MACE-MPA-0 (machine-learned potential) predicts that orthorhombic TiMo₃ intermetallic [Immm] has a volume of 15.8 Å³ per atom.
DFT (PBEsol) predicts that L12 Fe₃Ga [Pm3̄m] has a magnetic moment of 1.74 μB per atom.